Within DFT (r2SCAN), InV₉S₁₂ (space group R-3) is found to have a mean Bader effective charge Q_B of In of 0.81 e, a mean Bader effective charge Q_B of V of 1.42 e and a mean Bader effective charge Q_B of S of -1.13 e.
Within DFT (r2SCAN), Sc₆Cu₂Au (space group Immm) is found to have a mean Bader effective charge Q_B of Sc of 1.15 e, a mean Bader effective charge Q_B of Cu of -1.95 e and a mean Bader effective charge Q_B of Au of -2.99 e.
C14H16CuN6S2 (space group Cmc21) was studied in r²SCAN+rVV10, where its mean Bader effective charge Q_B of Cu equals 1.15 e, its mean Bader effective charge Q_B of C equals 0.34 e, its mean Bader effective charge Q_B of N equals -1.35 e, its mean Bader effective charge Q_B of H equals 0.11 e and its mean Bader effective charge Q_B of S equals 0.19 e.
Fr₂NbIBr₅ (space group I4mm) was studied in r²SCAN+rVV10, where its mean Bader effective charge Q_B of Fr equals 0.86 e, its mean Bader effective charge Q_B of Nb equals 1.93 e, its mean Bader effective charge Q_B of I equals -0.55 e and its mean Bader effective charge Q_B of Br equals -0.62 e.
C₅HN₉O₄ (space group P2₁/c) was studied in r²SCAN+rVV10, where its mean Bader effective charge Q_B of C equals 0.88 e, its mean Bader effective charge Q_B of H equals 0.56 e, its mean Bader effective charge Q_B of O equals -0.46 e and its mean Bader effective charge Q_B of N equals -0.35 e.
Within DFT (r2SCAN), filled skutterudite CaFe₄As₁₂ is found to have a mean Bader effective charge Q_B of Ca of 1.42 e, a mean Bader effective charge Q_B of Fe of 0.30 e and a mean Bader effective charge Q_B of As of -0.22 e.
Within r²SCAN+U, Na₃CrO₄ (space group P2₁) is found to have a mean Bader effective charge Q_B of Na of 0.88 e, a mean Bader effective charge Q_B of Cr of 2.09 e and a mean Bader effective charge Q_B of O of -1.18 e.
Within DFT (r2SCAN), TiCu₂Si₂ (space group I4/mmm) is found to have a mean Bader effective charge Q_B of Ti of 1.39 e, a mean Bader effective charge Q_B of Cu of -0.23 e and a mean Bader effective charge Q_B of Si of -0.47 e.